DFT results

compound & symmetry & case & method & remark & result & experimental value \\
\hline
V2WB6 & P6/mmm & neutral B vacancy, 27-atom cell, from the pure elements & OFR2 & doubtful: it includes the strain energy of another functional's geometry & formation enthalpy -0.26 eV & - \\
Sc3O & P6_322, no. 182 & - & LDA & - & average DOS within approximately ±0.2 eV of the Fermi level 1.461 states/eV per atom & - \\
Pd5Sn2 & Ibam & (110) surface, 11.5 Å film & r²SCAN+D3(BJ)-ATM & - & E_surf 1.35 J/m² & - \\
scheelite-type NaReO4 & - & - & r2SCAN & - & a-axis length 5.335 angstrom; c 11.58 angstrom; crystallographic density D_x 5.506 g/cc; average nearest-neighbor distance ⟨d_NN⟩ 1.870 angstrom; shortest interatomic distance 1.745 angstrom & a = 5.362, c = 11.718 Å (scheelite), density = 5.39 g/cm³ (298 K) \\
AgPd5Al9 & R3, no. 146 & - & TM & doubtful: it includes the strain energy of another functional's geometry & enthalpy of formation -0.56 eV atom⁻¹ & - \\
RhIr2Te6 & C2/m & Bi substituting for Te (next to 3 Ir), 2.78% Bi & PBEsol & - & average DOS within approximately ±0.4 eV of the Fermi level 0.302 states/eV per atom & - \\
Mn2Al5 & R-3m & - & HSE06 & - & average DOS within approximately ±0.4 eV of the Fermi level 0.235 states/eV per atom & - \\
In2GaTe3 & I4/mmm & (100) surface, 8.6 Å film & r2SCAN & - & average DOS within approximately ±0.2 eV of the Fermi level 0.314 states/eV per atom & - \\
B2 UAs(110) & - & 14.6 Å film & PBEsol & - & E_surf 1.17 J/m² & - \\
V3W6Cr2 & C2/m & - & PBEsol & - & V/N 14.2 A^3/atom & - \\
Sc5ZrRh4 & P4/mmm & Ti substituting for Sc (site 1 of 3), 1 in 20 & PBEsol & - & average DOS within approximately ±0.4 eV of the Fermi level 0.721 states/eV per atom & - \\
BaRh2In(10-10) & R-3m, no. 166 & 5.3 Å film & PBEsol & - & vacuum work function 2.77 eV & - \\
Au2Cu & Pnma & (100) surface, 8.3 Å film & WC & - & E_surf 1.65 J/m² & - \\
CaThI6 & C2/m, no. 12 & 2D slab, 2 layers & r2SCAN & - & calculated smallest valence-to-conduction band gap at the same k-point 3.271 eV & - \\
SrPd2In(10-10) & P6_3/mmc, no. 194 & 11.9 Å film & HISS & - & calculated band gap 0.00 eV & - \\
Ga2Al4N3As3 & P3m1, no. 156 & point defect As_{N}[0] (next to 4 Al), 36-atom cell, from the pure elements & optB88-vdW & doubtful: it includes the strain energy of another functional's geometry & formation enthalpy 1.52 eV & - \\